ωB97M-V/SMD//B3LYP-D4 with no outer waters predicts that [CoCl2(OH)(H2O)2]⁻ in aqueous solution (trigonal bipyramidal, quartet) has a smallest Co–Cl Wiberg bond index (WBI) of 0.29, a WBI_max(Co–Cl) of 0.30, a Wiberg index for the cobalt–hydroxide bond of 0.37, a lowest Co–H2O bond order (Wiberg) of 0.08 and a Co–H₂O Wiberg bond order (highest value) of 0.14.